Computed values

compound  case  theory  mean distance from Na to 3 Te neighbours (for the defect's Na, 64-site cell, one k-point) [Å]
CdTe  Ag-Na pair (AgCd–NaCd), Cs geometry, charge q = 0  HSE06 at r2SCAN's lattice  3.111